First-principles data

formula & symmetry & method & result & lab value \\
\hline
lammerite (Cu3(AsO4)2) & P21/c & HSE06 & optical dielectric constant 3.72; index of refraction (n) 1.93; double refraction 0.083; sub-gap reflectivity R 0.100; electronic polarisability 16.8 Å³ per formula unit & refractive index 1.9 (lammerite, at 589 nm) \\
NbTiLaO6 & C2 & HSE06 & optical dielectric constant 4.42; index of refraction (n) 2.10; double refraction 0.236; sub-gap reflectivity R 0.126; electronic polarisability 15.1 Å³ per formula unit & - \\
MgMnO5P & Cc & HSE06 & optical dielectric constant 3.43; index of refraction (n) 1.85; double refraction 0.274; sub-gap reflectivity R 0.089; electronic polarisability 9.31 Å³ per formula unit & - \\
CaPO3 & P21/c & r2SCAN & optical dielectric constant 2.56; ionic contribution to the dielectric constant 3.28; index of refraction (n) 1.60; double refraction 0.091; sub-gap reflectivity R 0.053; electronic polarisability 6.27 Å³ per formula unit & - \\
low-temperature PbTl3Br5 & - & r2SCAN and r2SCAN+rVV10 & optical dielectric constant 5.27; ionic contribution to the dielectric constant 18.5; index of refraction (n) 2.30; double refraction 0.023; sub-gap reflectivity R 0.155; electronic polarisability 40.7 Å³ per formula unit & - \\
Mn2CoO4 & I41/amd & r2SCAN+U and HSE06 & optical dielectric constant 4.88; ionic contribution to the dielectric constant 6.11; index of refraction (n) 2.21; double refraction 0.295; sub-gap reflectivity R 0.142; electronic polarisability 10.3 Å³ per formula unit & - \\
LaGeS3 & P21/c & r2SCAN & optical dielectric constant 6.34; ionic contribution to the dielectric constant 9.04; index of refraction (n) 2.52; double refraction 0.051; sub-gap reflectivity R 0.186; electronic polarisability 18.4 Å³ per formula unit & - \\
Al4BaO7 & Pnma & HSE06 & optical dielectric constant 2.71; index of refraction (n) 1.65; double refraction 0.004; sub-gap reflectivity R 0.059; electronic polarisability 14.0 Å³ per formula unit & - \\
GaN & P42/mnm & r2SCAN & optical dielectric constant 5.26; ionic contribution to the dielectric constant 4.32; index of refraction (n) 2.29; double refraction 0.003; sub-gap reflectivity R 0.154; electronic polarisability 3.33 Å³ per formula unit & GaN (hexagonal, P63mc): refractive index 2.33 (at 1240 nm, at 1 eV); GaN (wurtzite, P63mc): electronic permittivity 5.35 (high-frequency) \\
Al2SrTeO6 & C2/c & HSE06 & optical dielectric constant 3.13; index of refraction (n) 1.77; double refraction 0.102; sub-gap reflectivity R 0.077; electronic polarisability 13.8 Å³ per formula unit & - \\
SnI2O6F2 & P21 & HSE06 & optical dielectric constant 3.35; index of refraction (n) 1.83; double refraction 0.254; sub-gap reflectivity R 0.086; electronic polarisability 16.7 Å³ per formula unit & - \\
TlIO3 & R3m & r2SCAN & optical dielectric constant 4.28; ionic contribution to the dielectric constant 20.0; index of refraction (n) 2.07; double refraction 0.159; sub-gap reflectivity R 0.121; electronic polarisability 11.6 Å³ per formula unit & TlIO3 (phase not stated): refractive index 1.96 (at 1064 nm, in the basal plane, 298 K) \\